Calculated properties

Task: estimate the DFT-HSE06 result for a pair made of a sodium-for-magnesium substitution and a titanium-for-magnesium substitution in MgO (Fm-3m) (charge 0, spin 1/2, about Cs symmetry, nucleus: Ti with 6 O at 1.98 to 2.12 Å, part of the defect and with the most spin) (remark: not checked against measurements).
Answer: C_Q(⁴⁷Ti) 36.9 MHz and nuclear quadrupole coupling asymmetry η 0.18

Task: estimate the r2SCAN on HSE06 geometries result for an osmium-for-titanium substitution in rutile (TiO2) (charge -1, spin 1/2, about C2h symmetry, nucleus: Ti with 6 O at 1.93 to 2.03 Å, 3.58 Å from the atom with the most spin, mean of 4 alike) (remark: not checked against measurements).
Answer: C_Q(⁴⁷Ti) -19.1 MHz

Q: What does DFT-HSE06 give for a pair made of a carbon-for-silicon substitution and a titanium-for-silicon substitution in beta-Si3N4 (charge -1, spin 1/2, about Cs symmetry, nucleus: Ti with 5 N at 1.93 to 2.42 Å, part of the defect and with the most spin) (remark: not checked against measurements)?
A: The C_Q(⁴⁷Ti) is -30.7 MHz and the nuclear quadrupole coupling asymmetry η is 0.49.

Task: estimate the r2SCAN on HSE06 geometries result for a titanium-for-hafnium substitution in zircon-type HfSiO4 (charge +1, spin 1/2, about C1 symmetry, nucleus: Ti with 7 O at 1.93 to 2.23 Å, part of the defect, 2.82 Å from the atom with the most spin) (remark: not checked against measurements).
Answer: C_Q(⁴⁷Ti) 32.1 MHz